DFT results

At the r2SCAN level, CaCuSn<sub>2</sub> [Cmcm] shows a mass density of 5.91 g/cm^3.
According to r2SCAN, Ba<sub>5</sub>Ir<sub>2</sub>O<sub>10</sub> [C222<sub>1</sub>] has a mass density of 7.37 g/cm^3.
According to r2SCAN, Ca<sub>8</sub>Ir<sub>2</sub>Ga [C2/m] (remark: elastically unstable) has a mass density of 3.99 g/cm^3.
According to r2SCAN, Ba<sub>2</sub>Ag<sub>3</sub>AuSn<sub>4</sub> [P-4m2] has a mass density of 7.89 g/cm^3.
At the r2SCAN level, Sc3ZnN [Imma] shows a mass density of 4.25 g/cm^3.
According to r2SCAN, MnGe<sub>4</sub>Se<sub>5</sub> [I4] has a mass density of 5.45 g/cm^3.
At the r2SCAN level, Ba<sub>5</sub>Yb<sub>8</sub>Zn<sub>4</sub>O<sub>21</sub> [I4/m] shows a mass density of 8.46 g/cm^3.
According to r2SCAN, HfVAl [Imma] has a mass density of 8.16 g/cm^3.
According to r2SCAN, Y<sub>2</sub>BiF<sub>11</sub> [Ibam] has a mass density of 4.56 g/cm^3.
At the r2SCAN level, SrPt<sub>4</sub>Si<sub>4</sub> [I422] shows a mass density of 9.97 g/cm^3.
According to r2SCAN, BaAg<sub>2</sub>F<sub>6</sub> [P-31m] has a mass density of 4.84 g/cm^3.
At the r2SCAN+U+rVV10 level, FeSb(PO<sub>4</sub>)<sub>2</sub> [P2<sub>1</sub>/m] shows a mass density of 4.08 g/cm^3.
At the r2SCAN level, SrLa<sub>3</sub>Ge<sub>8</sub> [P-4m2] shows a mass density of 6.14 g/cm^3.
At the r2SCAN level, TiAg2Zn4 [Cmmm] shows a mass density of 8.02 g/cm^3.
At the r2SCAN level, SrTe<sub>2</sub>F<sub>11</sub> [Ibam] shows a mass density of 3.78 g/cm^3.
At the r2SCAN+rVV10 level, Mg<sub>3</sub>GeTe<sub>4</sub> [I-42m] shows a mass density of 3.96 g/cm^3.